Computed values

Q: What does LDA give for Bi2Mn2Ca(010) (space group P21/m) (film 6.1 angstroms in thickness) (remark: not the ground state)?
A: The density of states within about 0.2 eV of the Fermi level is 0.862 states/eV per atom, the spin polarisation near the Fermi level is -11.37 % and the largest spin moment on one atom is 3.963 μB.

Task: estimate the SCAN+rVV10 result for PtPb3Bi (space group P42/mnm).
Answer: density of states within about 0.4 eV of the Fermi level 0.418 states/eV per atom

Task: estimate the WC result for CsCl-type RuV(110) (film 8.4 angstroms in thickness).
Answer: density of states within about 0.2 eV of the Fermi level 1.074 states/eV per atom

Task: estimate the r2SCAN-L result for a 2D sheet of TiZr2S6 (space group C2/m) (2-layer).
Answer: calculated band gap 0.82 eV